DFT results

Task: estimate the DFT-PBE result for Cs2MnTe2 (Ibam).
Answer: E_f -0.81 eV per atom

Q: What does r²SCAN+rVV10 give for BiSn2Se2Br3 (Cmc21)?
A: The E_f is -0.63 eV per atom.

Task: estimate the DFT (r2SCAN) result for BeInAlTe4 (I-4).
Answer: E_f -0.49 eV per atom

Task: estimate the DFT-PBE result for cubic Pt₃La₄ (I-43d).
Answer: E_f -1.02 eV per atom

Q: What does DFT (r2SCAN) give for tetragonal WTaLiO₆ (P-42₁m)?
A: The E_f is -2.67 eV per atom.

Q: What does r²SCAN+rVV10 give for trigonal Pd₃KTe₃ (P31m)?
A: The E_f is -0.47 eV per atom.

Task: estimate the DFT (r2SCAN) result for NaCd2Sb5O14 (C2).
Answer: E_f -1.55 eV per atom

Task: estimate the DFT (r2SCAN) result for Mn2Fe2PdZn (P4/nmm).
Answer: E_f -0.17 eV per atom